| compound | space group | system | functional | min. optical phonon freq. at Γ (imag. as negative) [cm⁻¹] |
|---|---|---|---|---|
| HfAu₂ | I4/mmm | at p = 9 GPa | WC | 114.8 |
| PbHg₃STe₃ | Pmm2 | - | PET-OMAD-S (machine-learned potential) | 11.01 |